DFT results

According to DFT-r2SCAN, rhombohedral Sr<sub>2</sub>AgO<sub>2</sub>F [R-3m] has a band-gap shift per unit pressure of 50.3 meV/GPa, a computed volumetric deformation potential of the energy gap of -2.98 eV, a computed derivative of the smallest direct gap with respect to ln V of -3.84 eV and a B of 59.3 GPa.

According to DFT-r2SCAN, monoclinic Cu<sub>2</sub>HfTeSe<sub>2</sub> [C2/m] has a band-gap shift per unit pressure of -68.0 meV/GPa, a computed volumetric deformation potential of the energy gap of 2.74 eV, a computed derivative of the smallest direct gap with respect to ln V of 1.86 eV and a B of 40.3 GPa.

At the r2SCAN+rVV10 level, AuF2 [Cmce] shows a band-gap shift per unit pressure of 9.8 meV/GPa, a computed volumetric deformation potential of the energy gap of -0.44 eV, a computed derivative of the smallest direct gap with respect to ln V of -0.18 eV, a logarithmic volume derivative of the magnetic moment of -0.12 and a B of 44.9 GPa.

According to DFT-r2SCAN, hexagonal Sr(OH)Cl [P6<sub>3</sub>mc] has a band-gap shift per unit pressure of 82.1 meV/GPa, a computed volumetric deformation potential of the energy gap of -3.25 eV, a computed derivative of the smallest direct gap with respect to ln V of -3.65 eV and a B of 39.6 GPa.

At the DFT-r2SCAN level, orthorhombic CaCuScTeS<sub>2</sub> [Cmcm] shows a band-gap shift per unit pressure of 18.1 meV/GPa, a computed volumetric deformation potential of the energy gap of -0.85 eV, a computed derivative of the smallest direct gap with respect to ln V of -0.85 eV and a B of 46.7 GPa.

According to DFT-r2SCAN, KCa7Si3O12F3 [P31c] has a band-gap shift per unit pressure of 58.3 meV/GPa, a computed volumetric deformation potential of the energy gap of -5.37 eV, a computed derivative of the smallest direct gap with respect to ln V of -5.81 eV and a B of 92.1 GPa.

At the DFT-r2SCAN level, monoclinic Ca<sub>2</sub>P<sub>2</sub>O<sub>7</sub> [C2/m] shows a band-gap shift per unit pressure of 46.1 meV/GPa, a computed volumetric deformation potential of the energy gap of -4.54 eV, a computed derivative of the smallest direct gap with respect to ln V of -4.72 eV and a B of 98.4 GPa.

According to r2SCAN+rVV10, C5H7N2O3PZn [P21/c] has a band-gap shift per unit pressure of -30.0 meV/GPa, a computed volumetric deformation potential of the energy gap of 0.57 eV, a computed derivative of the smallest direct gap with respect to ln V of 0.44 eV and a B of 18.9 GPa.

At the DFT-r2SCAN level, tetragonal ordered Ba<sub>0.25</sub>Sr<sub>0.75</sub>TiO<sub>3</sub> [I4mm] shows a band-gap shift per unit pressure of 5.3 meV/GPa, a computed volumetric deformation potential of the energy gap of -0.77 eV and a B of 146 GPa.

According to DFT-r2SCAN, orthorhombic ordered PbZr<sub>0.6</sub>Ti<sub>0.4</sub>O<sub>3</sub> [Cmm2] has a band-gap shift per unit pressure of -6.4 meV/GPa, a computed volumetric deformation potential of the energy gap of 0.68 eV, a computed derivative of the smallest direct gap with respect to ln V of 2.38 eV and a B of 106 GPa.

According to r2SCAN+rVV10, orthorhombic MgCl<sub>2</sub>·H<sub>2</sub>O [Pnma] has a band-gap shift per unit pressure of 130 meV/GPa, a computed volumetric deformation potential of the energy gap of -3.57 eV, a computed derivative of the smallest direct gap with respect to ln V of -3.57 eV and a B of 27.4 GPa.

According to DFT-r2SCAN, monoclinic AgTiWO<sub>6</sub> [C2/c] has a band-gap shift per unit pressure of 6.7 meV/GPa, a computed volumetric deformation potential of the energy gap of -0.58 eV, a logarithmic volume derivative of the magnetic moment of 0.21 and a B of 86.7 GPa.